compound; space group; system; method; remark; result
aqueous cleavage of the Si-O bond of Si(CH(CH3)2)(OH)2-OSiH3 (a cluster model of a low-k film or a silane's monolayer) by acid hydrolysis with H3O⁺; -; 3 further explicit waters, etchant at 1 mol/L, associative path; r2SCAN-D4/SMD//B3LYP-D4; "this method missed its lab check; the change with temperature is unreliable; probably too high, as the hydronium must stay beside the bond"; "log₁₀(k_TST/s⁻¹) per bond (80 °C, [etchant] = 1 M) -2.7; log₁₀(k_TST/s⁻¹) per bond (160 °C, [etchant] = 1 M) -1.7"
amorphous TiO2 network; -; reaction Ti-O + H2O → Ti-OH + H-O of one molecule with one Ti-O bond, at one 1.92 Å bond picked for a low transition state, with the attacked Ti bonded to 5 O, and the leaving O to 3 Ti at angles of 105° and 114° to the bond; rev-vdW-DF2 on r2SCAN+rVV10 geometries; "the same calculation in r2SCAN+rVV10 missed its lab check on reaction energies; a learned potential made the glass; other bonds change too; the search is unsure in glasses with a metal; the attacked bond doesn't fully break"; energy change on reaction, starting from the free gas and the gas-free glass (negative when favoured) -0.37 eV
the gas-phase reaction MoF2 → MoF + F; -; -; a collision-limit estimate on PBE0-D3(BJ); not checked against measurements; "maximum possible log10 k∞ at 200 °C, k∞ in s⁻¹ -38.8; maximum possible log10 k∞ at 300 °C, k∞ in s⁻¹ -29.3; maximum possible log10 k∞ at 400 °C, k∞ in s⁻¹ -22.5"
α-cristobalite SiO2(101) with 4.9 single silanols per nm²; -; "reaction O-AlEt2* + H → O-AlEt(CH2CH2)* + H2 (hydrogen abstraction by a radical; following O-H* + AlEt3 → O-AlEt2* + C2H6; the grafted Al is bonded to one O and one OH of the surface), 1.63 nm² cell"; r2SCAN+rVV10; no other adsorption site was searched; zero-point energy correction to the adsorption energy before reaction 0.01 eV
TaSi2 thermal ALD with alternating TaBr5 and Si2H6 pulses, TaBr5 first, on Si-terminated TaSi2(10-12); -; doses: 10 Pa for 2 s then 100 Pa for 10 s, with 5 s purges; a mean-field microkinetic model on rev-vdW-DF2 (worse than guessing on published processes); "this model missed its lab check; some by-products' volatility is assumed; saturation is unsure, as dense layers rebuild the surface; self-limited growth; the amount may depend on the film's assumed reach"; "net growth per cycle (GPC) of Si at 400 °C 2.5 atoms/nm²; net growth per cycle (GPC) of Ta at 400 °C 1.2 atoms/nm²"
gas-phase ligand-exchange reaction SiF4 + Zn(C2H5)2 → SiF3CH2CH3 + Zn(C2H5)F; -; -; CCSD(T)//ωB97X-D3(BJ); not checked against measurements; ΔH_rxn at 298 K 26.3 kJ/mol
a-Al2O3 (7.2 OH/nm²); -; "MoOCl4 adsorbed on a full inhibitor layer of acetylacetone (enol) (bound by Hacac + OH* → C5H7O2* + H2O; 3.6 per nm²), 1.11 nm² cell, gas at 10 Pa"; transition-state theory on optB88-vdW//r2SCAN+rVV10; "not checked against measurements; one patch of a glass that a learned potential made; the adsorbed precursor is ionized, so this holds only at about one per cell; the slab has a lower form; with estimated vibrations"; base-10 logarithm of the equilibrium fractional coverage of the intact adsorbate at 400 °C, without reactions -5.7
3C-SiC (F-43m) with Al on 1.56% of the C sites (7.6×10²⁰ cm⁻³); -; periodic array of neutral dopants, at the undoped r2SCAN lattice, no spin-orbit coupling; LAK on r2SCAN geometries; not checked against measurements; "calculated mean energy of the second-lowest majority-spin impurity band in the gap (above the valence band edge) 1.20 eV; calculated bottom of the second-lowest majority-spin impurity band in the gap (above the valence band edge) 1.08 eV; calculated top of the second-lowest majority-spin impurity band in the gap (above the valence band edge) 1.33 eV; filling of the second-lowest majority-spin impurity band in the gap 100 %; share on Al of the second-lowest majority-spin impurity band in the gap 20 %; projected weight on the aluminum dopant's neighbours of the second-lowest majority-spin impurity band in the band gap 29 %"
CH2C adsorbed on the (110) facet of Mo3Si with Si as the terminating layer; -; -; rev-vdW-DF2; this method missed its lab check; E_f (vs. CH4(g), H2(g)) 2.15 eV
amorphous In-Ga-Zn-O (In:Ga:Zn = 2:1:1); -; "O atom (neighbours Zn at 2.06 Å (which has 4 O), In at 2.11 Å (5 O), In at 2.12 Å (5 O), In at 2.40 Å (6 O); 3.09 Å from the defect) at an O vacancy (charge +1; the missing O was bonded to 3 In and 1 Zn; nearest metals In at 2.1 Å, Zn at 2.2 Å, In at 2.3 Å, In at 2.5 Å and Ga at 3.3 Å)"; LAK on r2SCAN geometries; "a learned potential made the glass; it may ionize in a larger cell; this form is never the stable one in HSE06"; "s-orbital spin population in the atom's PAW sphere 0.006 electrons; l = 1 projected spin population in the atom's PAW augmentation sphere 0.042 electrons"
clean TiN(100) surface; -; "ZrCl4 adsorbed on a full inhibitor layer of butanethiol (bound by BuSH → C4H9S* + ½ H2; 5.6 per nm²), 1.78 nm² cell, gas at 10 Pa"; transition-state theory on rev-vdW-DF2//r2SCAN+rVV10; "not checked against measurements; the reference layer relaxed to a lower form; with estimated vibrations"; base-10 logarithm of the equilibrium fractional coverage of the intact adsorbate at 250 °C, without reactions -10.5
wurtzite CoO(0001) with 5.7 bridging OH per nm² (a model of native cobalt oxide); -; "reaction HfCl4 → HfCl3* + Cl* at a full inhibitor layer of acetic acid (bound by AcOH + OH* → C2H3O2* + H2O; 5.7 per nm²), less one molecule per cell,, 1.40 nm² cell"; rev-vdW-DF2//r2SCAN+rVV10; "not checked against measurements; other bonds change too; this method nearly closes the oxide's gap"; ΔE, separated reactants → adsorbed products -1.34 eV
gas-phase dissociation AlMe(tBu) → Al(tBu) + CH3; -; -; B2GP-PLYP-D3(BJ)//ωB97X-D3(BJ); not checked against measurements; energy required to break the bond at T = 0 K 1.87 eV
InGaZnO4; P2/m; Hg on Ga's site, Ga and Zn ordered in rows, charge -1, atom: Zn with 5 O at 1.99 to 2.12 Å, 3.2 Å from the defect; PBEsol ΔSCF on r2SCAN geometries; such values missed their lab check, which had only other elements; Zn 2p XPS chemical shift relative to the defect-free host -0.53 eV
wurtzite ZnO; P63mc; N at an interstitial site (N_i), charge +1, spin 1, about Cs symmetry, nucleus: Zn with 4 O at 1.92 to 2.13 Å, 2.85 Å from the atom with the most spin; HSE06; the isotropic part lacks core polarization; "⁶⁷Zn isotropic hyperfine interaction A_iso 2.64 MHz; axial hyperfine parameter b(⁶⁷Zn) (where A∥ = a + 2b) 0.98 MHz"
zirconium-substituted P21/c HfO2 (25% of cation sites) with the dopants filling adjacent cation planes in turn, the planes stacked along the polar phase's b axis; -; stress-free, Hf24Zr8O64 cell; PBEsol; -; calculated bandgap energy (counting any defect levels) 3.83 eV